Simulation summary

We ran DFT (r2SCAN) on C14 Mg₂Sr and found that its total magnetic moment per atom is 0.00 μ_B/atom.
When Cr₄MnGeSe₈ (F4̄3m, cubic) is calculated with DFT (r2SCAN), the total magnetic moment per atom is 1.21 μ_B/atom.
When Ta4PdS2 (I4/mmm) is calculated with r2SCAN+rVV10, the total magnetic moment per atom is 0.00 μ_B/atom.
We ran HSEsol on Zn₃K₂CsAs₃ (P6̄m2, hexagonal) and found that its total magnetic moment per atom is 0.00 μ_B/atom.
When BeLi₂GeO₄ (I4̄, tetragonal) is calculated with r2SCAN+rVV10, the total magnetic moment per atom is 0.00 μ_B/atom.
When Zn₆CoP₄ (P4̄3m, cubic) is calculated with DFT (r2SCAN), the total magnetic moment per atom is 0.00 μ_B/atom.
When (S4)(AsF6)2 (P-1) is calculated with r2SCAN+D4, the total magnetic moment per atom is 0.00 μ_B/atom.
When GaLaCa₂ (I4/mmm, tetragonal) is calculated with DFT (r2SCAN), the total magnetic moment per atom is 0.00 μ_B/atom.
We ran DFT (r2SCAN) on AlCa₂Cl₇ (C2, monoclinic) and found that its total magnetic moment per atom is 0.00 μ_B/atom.
We ran rev-vdW-DF2 on ThCu₂Ba₂Se₅ (C2/m, monoclinic) and found that its total magnetic moment per atom is 0.00 μ_B/atom.
When GaLiNa₂P₂ (P4̄m2, tetragonal) is calculated with HSEsol, the total magnetic moment per atom is 0.00 μ_B/atom.
When MnZr (P4/mmm, tetragonal) is calculated with DFT (r2SCAN) (remark: the magnetic order is undecided), the total magnetic moment per atom is 0.00 μ_B/atom.
When triuranium silicide (Pmmn, orthorhombic) is calculated with DFT-PBE, the total magnetic moment per atom is 0.00 μ_B/atom.
We ran r2SCAN+U on V₃Ba₂K₂F₁₂ (R3̄, rhombohedral) (remark: the magnetic order is undecided) and found that its total magnetic moment per atom is 0.16 μ_B/atom.
When chalcopyrite TlAgSe2 (I-42d) is calculated with hybrid DFT (HSE06), the total magnetic moment per atom is 0.00 μ_B/atom.
When AlMg₂RbSe₄ (I4̄2m, tetragonal) is calculated with DFT (r2SCAN), the total magnetic moment per atom is 0.00 μ_B/atom.
We ran DFT-PBE on La₂NCl₃ (Ibam, orthorhombic) and found that its total magnetic moment per atom is 0.00 μ_B/atom.
When RaHfF6 (R-3m) is calculated with r2SCAN+rVV10, the total magnetic moment per atom is 0.00 μ_B/atom.
We ran r2SCAN+rVV10 on PdSe₆Cl₂ (P2₁/c, monoclinic) and found that its total magnetic moment per atom is 0.00 μ_B/atom.
When LiBeSO₄F (P2₁, monoclinic) is calculated with DFT (r2SCAN), the total magnetic moment per atom is 0.00 μ_B/atom.
When InPb₂O₃Br (P222₁, orthorhombic) is calculated with r2SCAN+rVV10, the total magnetic moment per atom is 0.00 μ_B/atom.
We ran DFT-PBE on IrOs₂YB₂ (Cmmm, orthorhombic) and found that its total magnetic moment per atom is 0.00 μ_B/atom.
When Rh₂GdGeSi (I4mm, tetragonal) is calculated with DFT-PBE, the total magnetic moment per atom is 0.00 μ_B/atom.
We ran DFT (r2SCAN) on BaSnS3 (Pnma) and found that its total magnetic moment per atom is 0.00 μ_B/atom.
We ran DFT (r2SCAN) on TiCs₂TeO₆ (Fm3̄m, cubic) and found that its total magnetic moment per atom is 0.00 μ_B/atom.
We ran r2SCAN+rVV10 on Rb₃P₂Br₉ (P3̄m1, trigonal) and found that its total magnetic moment per atom is 0.00 μ_B/atom.
When V₆BaO₁₁ (P6₃/mmc, hexagonal) is calculated with DFT (r2SCAN), the total magnetic moment per atom is 0.56 μ_B/atom.
When NiLu₃C₄ (Immm, orthorhombic) is calculated with DFT (r2SCAN), the total magnetic moment per atom is 0.00 μ_B/atom.
We ran DFT-PBE on LiNaGeO₃ (C2, monoclinic) and found that its total magnetic moment per atom is 0.00 μ_B/atom.
We ran hybrid DFT (HSE06) on Ra2ThO4 (P21/c) and found that its total magnetic moment per atom is 0.00 μ_B/atom.
When CoMg₄O₅ (I4/m, tetragonal) is calculated with DFT (r2SCAN), the total magnetic moment per atom is 0.00 μ_B/atom.
When Cu₃Ca₂O₄Cl₂ (I4/mmm, tetragonal) is calculated with DFT (r2SCAN), the total magnetic moment per atom is 0.00 μ_B/atom.